amorphous In-Ga-Zn oxide (In:Ga:Zn = 1:1:4), Zn atom (neighbours O at 1.93, 1.93 and 2.03 Å; H at 1.66 Å; nearest metal Zn at 2.92 Å; 1.66 Å from the defect) at an O vacancy holding two H (charge 0; as two H on metals; the missing O was bonded to 4 Zn; nearest metals Zn at 1.9 Å, Zn at 2.0 Å, Zn at 2.1 Å, Zn at 2.1 Å and Zn at 3.7 Å) by HSE06 on r2SCAN geometries (remark: such values missed their lab check; a learned potential made the glass; includes a lasting rearrangement of the glass; the sign means little, as η is near 1) => electric quadrupole interaction constant C_Q(⁶⁷Zn) -9.9 MHz, η (EFG) 0.98
gaseous Ca(C9H19N4)2 (C9H19N4 has SMILES CC(=CC(C)=NN(C)C)[N-]N(C)C), from the crystal with space group P21/c, 4 formula units per primitive cell by rev-vdW-DF2 => total dipole moment 1.80 D, mean Ca–N bond distance 2.356 Å
ordered In$_{0.125}$Al$_{0.875}$N (Cm), aluminum-site lanthanum ($\mathrm{La_{Al}}$), ordered alloy, Wyckoff position 2a, coordinated by 4 N at an average distance of 1.91 Å by DD-RSH-CAM (remark: a charge may not be stable; less sure for a partly filled d or f shell) => (2+/+) CTL above the VBM 0.25 eV, (2+/+) CTL below the CBM 4.98 eV, (+/0) CTL above the VBM 0.92 eV, (+/0) CTL below the CBM 4.30 eV
Au on Ta's site in amorphous Cu50Ta50, mean over sites by DFT (r2SCAN) (remark: not checked against measurements; a learned potential made the glass; only 2 sites gave a value) => substitution energy with bulk Au and bulk Ta as reference states 0.07 eV